Computed values

| Compound | System | Method | Remark | Result |
|---|---|---|---|---|
| CH3 adsorbed on Al/Ni-terminated NiAl(110) precovered with 8.5 CH3 per nm² | periodic surface cell of 0.94 square nanometres | optB88-vdW//rev-vdW-DF2 | the same calculation in rev-vdW-DF2 missed its lab check on clean surfaces | adsorption energy (negative if bound) -0.81 eV; change in adsorption energy from the clean surface (positive if weaker) 0.78 eV |
| Bi at the Cu(111)/α-Al2O3(0001) coincidence interface with O-terminated α-Al2O3 | one solute atom per 0.72 nm², with Al2O3 strained -4.2% and -4.2% to fit a 13:4 surface-cell match at 13.9° rotation | RPBE | not checked against measurements; an idealized interface, with no sites tried inside the Al2O3; the host has moments that may be an artifact | segregation energy from a substitutional site in bulk Cu (negative if bound) (most stable site) -2.10 eV |
| gas-phase reaction Ta(iBu)Cl4 → TaCl4 + iBu | - | CCSD(T)//PBE0-D3(BJ) | - | bond dissociation enthalpy at 298 K 221.0 kJ/mol |
| N2_ad → 2 N_ad on Ru(10-11) | - | optB88-vdW//rev-vdW-DF2 | not checked against measurements | reaction energy (each species adsorbed separately) -1.35 eV |
| Ga DB backed by three N atoms near the GaN(0001)/Al2SiO5 interface | 0.9 Å into the GaN from interface 1, the Ga face, (0001), of GaN against Al2SiO5, total charge 0, reaction: Ga• + HF → Ga-F + H | HISS | one path at one site in one model; not checked against measurements | forward barrier 0.17 eV; reverse barrier 0.66 eV; reaction energy (final less initial state) -0.49 eV |
| hexagonal BN | carbon on the boron site (CB), experimental lattice constants, 0 charge state, S = 1/2, approximate C_3v symmetry | HSE06 hybrid DFT | - | net spin on all the B atoms 0.28 electrons; net spin on all the C atoms 0.56 electrons; net spin on all the N atoms 0.16 electrons |
| reaction PdBr2(g) → PdBr(g) + Br(g) | - | r²SCAN-D4//ωB97X-D3(BJ) | not checked against measurements | bond dissociation energy at 0 K 2.18 eV |
| Mg_Al in the Mo(110)/a-Al2O3/Mo(110) stack with 6.2 excess O per nm² | 2.5 Å from the outermost electrode plane at interface 1, site bonded to 5 O, 8.9×10¹³ cm⁻² | HSE06 hybrid DFT | one site in one model | number of Bader electrons that the electrode gains from the defect -0.39; Bader charge of the Mg atom 1.74 e |
| amorphous HfO2 on amorphous Al2O3 | O atom (bonded to 2 Hf at 1.93 to 1.94 Å with an angle of 154°; 5.7 Å from the defect's centre; 4.7 Å into the amorphous HfO2 from the interface) at an O vacancy (charge -1; spin moment 1 μB; 1.7 Å into the amorphous HfO2 from the interface) in a stack | HSE06 hybrid DFT | one small model of the interface; includes a wider rearrangement of the stack | intrinsic-atomic-orbital (IAO) charge of O (ground state) -0.72 e |
| low-cristobalite SiO2 (101) facet terminated by single silanols at 4.9/nm² | Si atom (in C6H15O3Si; bonded to 3 O, and to O of the surface) of the adsorbed product of the step O-H* + Si(OEt)4 → O-Si(OEt)3* + EtOH, adsorbed at a surface density of 0.61 × 10¹⁴ per cm² | r²SCAN ΔSCF on r²SCAN+rVV10 geometries | not checked against measurements; the product may have lower forms | core-level Si 2p3/2 binding-energy shift (relative to Si bonded to 4 O in gaseous Si(OEt)4) 0.77 eV; initial-state part of the Si 2p3/2 shift (relative to Si bonded to 4 O in gaseous Si(OEt)4) 1.34 eV; final-state (screening) part of the Si 2p3/2 shift (relative to Si bonded to 4 O in gaseous Si(OEt)4) -0.57 eV |
| H interstitial in an amorphous Ga-Zn mixed oxide (Ga:Zn = 5:1 by moles of metal) | charge: +1, geometry: hydroxyl, O–Ga: 1.83 Å, O–Zn: 1.96 Å, H to next O: 1.62 Å | r2SCAN meta-GGA | a learned potential made the glass; this method's wavenumbers just missed their lab check | harmonic O-H stretch wavenumber 3024 cm-1; O-H bond length 0.998 Å; Bader charge of H 0.65 e |
| an extra Cu atom in amorphous LaAlO3 | mean over cells' lowest sites | HSE06 on r²SCAN geometries | not checked against measurements; a learned potential made the glass | transition level above valence band (+2/+1) 1.96 eV; transition level above valence band (+1/-1) 3.99 eV |
| bare Si0.5Ge0.5(100), with buckled dimers (p(2×2)) | surface Si atom (bonded to Si and 2 Ge, and to Cl of the adsorbate; 0.4 Å below the adsorbate-free surface's top heavy atom) beside reacted MoO2Cl2 (split into ClMoO2 (on Ge and Si) and Cl (on Si)), coverage 0.82 per nm² | r²SCAN ΔSCF on r²SCAN+rVV10 geometries | its lab check passed, but had no case like this; one random arrangement of the alloy; other products may be lower | core-level Si 2p3/2 binding energy (from the vacuum level of the adsorbate-free surface, calibrated to one measured line) 104.68 eV; core-level Si 2p3/2 binding-energy shift (relative to the substrate's own line) 0.47 eV; initial-state part of the Si 2p3/2 shift (relative to the substrate's own line) 0.32 eV; final-state (screening) part of the Si 2p3/2 shift (relative to the substrate's own line) 0.15 eV |
| low-density a-InGaZnO4 model with ρ = 4.75 g·cm⁻³ | O vacancy holding two H (charge +1; as two H on metals; the missing O was bonded to 2 In and 1 Ga; nearest metals Ga at 1.7 Å, In at 2.0 Å, In at 2.4 Å, Ga at 3.3 Å and Zn at 3.9 Å) | r2SCAN meta-GGA | not checked against measurements; a learned potential made the glass; the structure isn't a minimum in HSE06; this form is never the stable one in HSE06 | standard deviation of the whole ESR pattern from In, Ga and H hyperfine splittings 30.4 mT; standard deviation of the whole ESR pattern from In, Ga and H hyperfine splittings (without the nucleus that adds most) 23.4 mT; participation ratio of the spin (as a share of a cell of about 170 atoms) 0.022 |
| splitting of cyclo[CH2CH2CH2CHCHCH] into cyclohexa-1,3-diene and atomic hydrogen on rhodium (111) (all species adsorbed) | chd: 1,3-cyclohexadiene | rev-vdW-DF2 | this method missed its lab check | activation barrier from the adsorbed reactant 0.50 eV |
| freestanding (001)-oriented HfO2 thin film 6 cation layers thick, cut from the ferroelectric orthorhombic Pca2_1 phase | polar direction c, strained +1.5% along both in-plane directions, compensating ions added per 27 Å² cell: 1 OH⁻ on the positive side, 1 H⁺ on the negative side | r²SCAN+rVV10 | not checked against measurements | mean bond length in cation layer 1 (counted from the polarization's positive face) 2.083 Å; mean bond length in cation layer 2 (counted from the polarization's positive face) 2.147 Å; mean bond length in cation layer 3 (counted from the polarization's positive face) 2.144 Å; mean bond length in cation layer 4 (counted from the polarization's positive face) 2.144 Å; mean bond length in cation layer 5 (counted from the polarization's positive face) 2.142 Å; mean bond length in cation layer 6 (counted from the polarization's positive face) 2.105 Å |
| HS2O3⁻ = S2O3²⁻ + H⁺ in water | ligand, in any protonation state: thiosulfate | PBE0-D3(BJ)/SMD//B3LYP-D4 with 12 explicit outer waters | the method's mean absolute error on like measurements is 1.6 log units; a structure keeps a stray imaginary mode | pKa at 25 °C 1.4 |
| β-Si3N4 (0001) facet functionalized with NH2 at 6.0/nm² and NH at 6.0/nm² | Cl atom (in AlCl2; bonded to Al; accepting an H bond from N; one of 2 alike) of the adsorbed product of the step N-H* + AlCl3 → N-AlCl2* + HCl, adsorbed at a surface density of 0.67 × 10¹⁴ per cm² | PBEsol ΔSCF on r²SCAN+rVV10 geometries | not checked against measurements; the product may have lower forms | core-level Cl 2p3/2 binding-energy shift (relative to Cl bonded to Al in gaseous AlCl3) -3.72 eV |
| In-Zn-O in the amorphous phase (In:Zn at. ratio 1:5) | O atom (bonded to 1 In and 3 Zn at 2.00 to 2.08 Å), defect-free quenched configuration #2 | r²SCAN with semicore states | such values missed their lab check; a learned potential made the glass | quadrupole coupling C_Q of ¹⁷O 1.61 MHz |
| a (111) superlattice of perovskite SrTiO3 and SrSnO3 | 2 and 2 cation planes in turn, stress-free, space group Pc, pseudocubic axes a ≤ b ≤ c, single domain at 0 K and fixed strain | GGA-PBEsol | the same calculation in r2SCAN+rVV10 missed its lab check; omits the quantum motion that keeps real SrTiO3 non-polar | lowest principal static permittivity 36.0; middle principal static permittivity 67.4; highest principal static permittivity 89.1 |
| polar orthorhombic (Pca21) HfO2 with Sc on 12.5% of the cation sites and compensating vacancies on 3.12% of the O sites | (001) film at +2% biaxial strain, one quasi-random Hf28Sc4O62 cell | DFT-LDA | not checked against measurements | lattice constant a 5.257 Å; lattice constant b 5.086 Å; lattice constant c 4.944 Å |
| [MoO4]²⁻ in aqueous solution | tetrahedral geometry, singlet state | ωB97M-V/SMD//B3LYP-D4 with 12 explicit outer waters | - | mean total intrinsic atomic orbital charge on the outer waters -0.57 e |
| hydroxylated anatase TiO2(001) surface (4.7 terminal OH/nm²) | F atom (in C2F3O2; bonded to C; one of 3 alike) of the adsorbed product of the step OH* + CF3COOH → O2CCF3* + H2O, adsorbed at a surface density of 0.78 × 10¹⁴ per cm² | r²SCAN ΔSCF on r²SCAN+rVV10 geometries | not checked against measurements; the real surface's full reconstruction is left out; the product may have lower forms | core-level F 1s binding-energy shift (relative to F bonded to C in gaseous CF3COOH) -1.21 eV; initial-state part of the F 1s shift (relative to F bonded to C in gaseous CF3COOH) -0.14 eV; final-state (screening) part of the F 1s shift (relative to F bonded to C in gaseous CF3COOH) -1.07 eV |
| a-InGaZnO (In:Ga:Zn = 1:2:1) | O atom (bonded to 2 In and 2 Ga at 1.91 to 2.33 Å), defect-free quenched configuration #1 | r²SCAN with semicore states | such values missed their lab check; a learned potential made the glass | quadrupole coupling C_Q of ¹⁷O -1.58 MHz |